Computed values

LaSiTe3 (R-3) was studied in r²SCAN+rVV10, where its shear modulus equals 11 GPa and its E-modulus equals 29 GPa.
Within r2SCAN, Zn2TeSe (R3m) is found to have a shear modulus of 27 GPa and an E-modulus of 70 GPa.
Within r2SCAN, Ge1 O5 Sr3 (P4/ncc, #130) is found to have a shear modulus of 43 GPa and an E-modulus of 101 GPa.
Ag11V4O16 (P1) was studied in r²SCAN+U, where its shear modulus equals 13 GPa and its E-modulus equals 36 GPa.
Within r2SCAN, Mo3Ge2Si4 (Fmmm) is found to have a shear modulus of 180 GPa and an E-modulus of 417 GPa.
Within r2SCAN, Al4 Ba6 Lu2 O15 (P2/c, #13) is found to have a shear modulus of 63 GPa and an E-modulus of 158 GPa.
Within r2SCAN, Ba3 Na1 O6 Ta1 (R-3c, #167) is found to have a shear modulus of 44 GPa and an E-modulus of 113 GPa.
Within r2SCAN, Al1 C1 Co1 Mn2 (P4/mmm, #123) is found to have a shear modulus of 88 GPa and an E-modulus of 218 GPa.